First-principles data

compound  symmetry  system  method  result
Hf₂ZrNb₂S₁₀  P1  neutral sulfur-site vacancy (V_S) (site 4 of 10), 30-atom simulation cell  r2SCAN+D3(BJ)  average outward displacement of the defect's nearest neighbors 0.320 Å; maximum host-atom displacement 0.349 Å
1H-CaAlSi (112̄0) surface  -  8.4 Å thick layer  DFT-PBEsol  D(E) averaged from about 0.2 eV below to about 0.2 eV above EF 0.533 states/eV per atom